θ-CuAl2 with Zr substituted on Al sites at the (112)[1-10] symmetric tilt grain boundary, areal solute density 1/0.83 nm⁻² by RPBE (remark: not checked against measurements) → minimum segregation energy over all sites, relative to a substitutional site in bulk CuAl2 (negative if bound) -0.30 eV